Computed values

At the DFT-PBE level, the (110) indium(III) antimonide surface (4.7 Å thick layer) shows a surface energy per unit area of 0.29 J m⁻².
At the SevenNet-l3i5 (machine-learned potential) level, the (010) PbHfS3 surface (space group #62) (5.7 Å thick layer) shows a surface energy per unit area of 0.46 J m⁻².
According to DFT-PBE, the (101) L10 CoPt surface (13.1 Å thick layer) has a surface energy per unit area of 1.70 J m⁻².
At the DFT-PBE level, the (110) surface of B2 NiMn (space group Pm-3m) (8.1 Å film) (remark: doubtful: it includes the strain energy of another functional's geometry) shows a surface energy per unit area of 1.71 J m⁻².
At the DFT-PBE level, the (101) BaMn2P2 surface (space group #139) (3.6 Å thick layer) shows a surface energy per unit area of 1.11 J m⁻².
According to DFT-PBE, the (11-20) surface of FeNi (space group R-3m) (8.8 Å film) has a surface energy per unit area of 2.19 J m⁻².
According to PET-OMat-S (machine-learned potential), a (110)-oriented surface of vacancy-ordered double perovskite cesium hexachlorotungstate(IV) (space group #225) (3.6 Å thick layer) has a surface energy per unit area of 0.09 J m⁻².
According to optB88-vdW, the (001) eta-AuSn4 surface (space group #68) (6.5 Å thick layer) has a surface energy per unit area of 0.47 J m⁻².
According to DFT-PBE, the (110) Fe2Co surface (space group #67) (5.8 Å thick layer) has a surface energy per unit area of 2.54 J m⁻².
Experiment gives ZrO2 (monoclinic, P21/c) a mean surface energy of 1.9 J/m² (surface enthalpy, derived from calorimetric data). At the MACE-MPA-0 (machine-learned potential) level, the (010) m-zirconium dioxide surface (7.8 Å thick layer) (remark: doubtful: the cell's symmetry or starting geometry may have kept it from a lower structure) shows a surface energy per unit area of 2.15 J m⁻².
According to DFT-PBE, the (010) TaNbAsP surface (space group #44) (5.2 Å thick layer) has a surface energy per unit area of 2.54 J m⁻².
According to DFT-r2SCAN, the (110) PtSn4 surface (space group #68) (8.4 Å thick layer) (remark: doubtful: it includes the strain energy of another functional's geometry) has a surface energy per unit area of 0.58 J m⁻².
According to PET-OMat-S+D3(BJ) (machine-learned potential), the (11-20) CdZnS2 surface (space group #156) (9.8 Å thick layer) has a surface energy per unit area of 0.49 J m⁻².
According to DFT-PBE, the (11-20) δ-tungsten mononitride surface (11.5 Å thick layer) has a surface energy per unit area of 1.66 J m⁻².
At the SevenNet-l3i5 (machine-learned potential) level, the (100) Ni3Pd surface (space group #59) (8.4 Å thick layer) shows a surface energy per unit area of 1.60 J m⁻².
According to MACE-MPA-0 (machine-learned potential), the (010) CdZn4S4Te surface (space group #160) (6.0 Å thick layer) has a surface energy per unit area of 0.29 J m⁻².